DFT results

We ran r²SCAN+rVV10 on the etch step CF4(g) → CF3 (on 1 Mg and 1 O) + F (on 1 Mg), with the surface's Mg-O parted (CF4 breaking its C-F bond) on clean (100) facet of MgO (A_cell = 1.41 nm²) (remark: not checked against measurements) and found that its adsorption energy of the pre-reaction complex (negative if exothermic) is -0.29 eV and its energy change on forming the product from the separated reactants is -0.65 eV.
When Co replacing Si at the (131) twin boundary of C54-type TiSi2 (1.37 solute atoms per square nanometre, a-axis shortest, c-axis longest) is calculated with PBEsol (remark: not checked against measurements), the E_seg (best site, relative to the matching site in bulk TiSi2, negative if bound) is -1.48 eV.
When interstitial C next to interstitial F in 4H-SiC [P63mc] (4H polytype, charge -3, atom: F with 4 Si at 1.89 to 1.98 Å and 7 C at 2.30 to 2.43 Å, part of the defect) is calculated with r²SCAN ΔSCF (remark: such values missed their lab check, which had only other elements), the F 1s core-level shift with respect to F_C in the +1 charge state is -3.33 eV, the F 1s initial-state CLS vs. F_C (q = +1) is -3.32 eV and the final-state relaxation contribution to the F 1s BE shift (reference: F on the C sublattice at charge +1) is -0.01 eV.
We ran one-shot HSE06 on r²SCAN+rVV10 orbitals and geometries on a vacuum-separated Hf0.5Zr0.5O2 (001) slab containing 6 cation layers and constructed from the monoclinic structure (space group P21/c) (Hf and Zr in alternate planes, 2×1 cell, bare, doped with 1 Y for Hf and 1 interstitial H per 53 Å² cell, dopants in the middle layers) (remark: not checked against measurements) and found that its E_sol (bixbyite Y2O3 and H2O consumed, monoclinic HfO2 released) is 0.188 eV per Y.
We ran r2SCAN on an O atom (bonded to 1 Ga and 3 Zn at 1.83 to 2.09 Å) in amorphous Ga-Zn oxide (Ga:Zn = 1:1) (defect-free, quenched sample 6) (remark: such values missed their lab check; a learned potential made the glass) and found that its ¹⁷O quadrupole coupling C_Q (eQV_zz/h) is -3.34 MHz and its electric field gradient asymmetry parameter is 0.32.
We ran ωB97M-V/SMD//B3LYP-D4 with no outer waters on aqueous [Sb(H3SiO4)2(OH)(H2O)] (seesaw, singlet, ligand bound by 2 O, protonated at O ×6; ligand, in any protonation state: silicate) and found that its min. WBO(Sb–O_L) is 0.59, its highest Wiberg bond order from Sb to the ligand's O is 0.62, its Sb–OH Wiberg bond index is 0.67 and its Wiberg bond index (WBI) of the Sb–water bond is 0.16.
We ran harmonic transition-state theory on r²SCAN+rVV10//rev-vdW-DF2 on the dissociation of adsorbed CH3CH2I into C2H5* and I* on Ru(0001) bearing 1.3 1,5-cyclooctadiene per nm² (1.59 nm² cell, cod: 1,5-cyclooctadiene) (remark: the same calculation in rev-vdW-DF2 missed its lab check on clean surfaces' barriers; further bonds break past the saddle) and found that its 200 °C forward rate constant, log10(k/s⁻¹) is 12.1, its 300 °C forward rate constant, log10(k/s⁻¹) is 12.2, its 400 °C forward rate constant, log10(k/s⁻¹) is 12.3 and its 300 °C reverse rate constant per site at unit coverages, log10(k/s⁻¹) is -3.2.
When SiH3SiH2 adsorbed on Co/Si-terminated CoSi(100) precovered with 3.2 Me-amd per nm² (1.56 nm² cell, Me-amd: N,N'-dimethylacetamidinate) is calculated with r²SCAN+rVV10//rev-vdW-DF2 (remark: the same calculation in rev-vdW-DF2 missed its lab check on clean surfaces; the layer has a lower arrangement that the search missed; the slab's lower magnetic state isn't used), the energy of formation from SiH4(g) and H2(g) is -0.80 eV.
We ran r²SCAN on HSE06 geometries on a pair made of a Ti dopant on a Hf site and a H interstitial defect (Ti_Hf–H_i) in HfZrO4 (hafnium zirconate) [Pc, no. 7] (polar orthorhombic phase, Hf and Zr in alternate (001) planes, charge 0, spin 1/2, about C1 symmetry, nucleus: Zr with 7 O at 2.04 to 2.26 Å, 3.33 Å from the atom with the most spin) and found that its local spin population from Voronoi analysis is 0.006 electrons.
We ran PBEsol on r²SCAN geometries on the recoil ejection of Br from the surface of clean Mo(110) surface after addition of 3.6 Br/nm² (0.84 nm² slab at 0 K, outermost Br launched along the outward normal, 3 bonds to substrate Mo) (remark: the same calculation in r2SCAN missed its lab check on differences between elements' cohesive energies) and found that its unrelaxed removal energy of neutral Br (all atoms fixed) is 4.42 eV.
When Zr_i at the core of the vacancy-type Frank partial dislocation in Si (elemental silicon) [Fd-3m, no. 227] (Burgers vector 1/3⟨111⟩, line along ⟨110⟩, fault plane (111), core structure: 5/7 ring, with every atom fourfold, one defect per 15.4 Å of line) is calculated with r2SCAN, the dNN(Zr) at the dislocation core, q = 0 is 2.58 Å, the Löwdin atomic charge of Zr at the dislocation core (defect charge state 0) is 0.50 e, the separation between the most favourable binding site and the centre of the dislocation core in charge state 0 is 1.6 Å and the percentage excess in Voronoi volume, in the pristine core, at its preferred site in charge state 0 is 1.1 %.
When a surface Ga atom (bonded to 3 O, and to Cl of the adsorbate; 0.1 Å below the adsorbate-free surface's top heavy atom; one of 4 alike) beside reacted Si2Cl6 (split into Cl4Si2 (on O) and 2 × Cl (on Ga)) on bare β-Ga2O3(010) (coverage 0.73 per nm²) is calculated with PBEsol ΔSCF on r²SCAN+rVV10 geometries (remark: its lab check passed, but had no case like this; the surface is metastable, as it has a lower form; other products may be lower), the Ga 2p3/2 chemical shift referenced to the substrate's own Ga 2p3/2 line is 0.33 eV.